Computed values

* MoP [P-6m2], Ga impurity, chemical potentials bounded by the elemental phases or spontaneous vacancy formation, competing compounds not considered: optB86b-vdW on r²SCAN geometries (remark: the same calculation in r2SCAN missed its lab check; this route is in doubt) Mo-rich equilibrium activation enthalpy of diffusion via V_Mo, with its most stable site as the zero of energy 8.76 eV, equilibrium Ea for Mo-vacancy-assisted diffusion from the ground-state site, P-rich 4.65 eV
* MoC [P-6m2], In impurity, chemical potentials bounded by the elemental phases or spontaneous vacancy formation, competing compounds not considered: optB86b-vdW on r²SCAN geometries (remark: the same calculation in r2SCAN missed its lab check; this route is in doubt) Mo-rich equilibrium activation enthalpy of diffusion via V_Mo, with its most stable site as the zero of energy 8.88 eV, equilibrium Ea for C-vacancy-assisted diffusion from the ground-state site, Mo-rich 7.18 eV, equilibrium Ea for Mo-vacancy-assisted diffusion from the ground-state site, C-rich 8.43 eV, C-rich equilibrium activation enthalpy of diffusion via V_C, with its most stable site as the zero of energy 8.53 eV
* Mo3Al [Pm-3n], In impurity, chemical potentials bounded by the elemental phases or spontaneous vacancy formation, competing compounds not considered: optB86b-vdW on r²SCAN geometries (remark: the same calculation in r2SCAN missed its lab check; this route is in doubt) Mo-rich equilibrium activation enthalpy of diffusion via V_Mo, with its most stable site as the zero of energy 7.18 eV, equilibrium Ea for Mo-vacancy-assisted diffusion from the ground-state site, Al-rich 5.66 eV
* Mo3Si [Pm-3n], Hf impurity, chemical potentials bounded by the elemental phases or spontaneous vacancy formation, competing compounds not considered: optB86b-vdW on r²SCAN geometries (remark: the same calculation in r2SCAN missed its lab check) Mo-rich equilibrium activation enthalpy of diffusion via V_Mo, with its most stable site as the zero of energy 5.13 eV, equilibrium Ea for Mo-vacancy-assisted diffusion from the ground-state site, Si-rich 4.72 eV
* Mo2C [Pbcn], Cd impurity, chemical potentials bounded by the elemental phases or spontaneous vacancy formation, competing compounds not considered: PBEsol on r²SCAN geometries (remark: the same calculation in r2SCAN missed its lab check) Mo-rich equilibrium activation enthalpy of diffusion via V_Mo, with its most stable site as the zero of energy 5.51 eV, equilibrium Ea for Mo-vacancy-assisted diffusion from the ground-state site, C-rich 5.21 eV